First-principles data

CoNi3Mn2 in P3m1, trigonal by DFT-LDA → net magnetic moment μ 0.6 μB/atom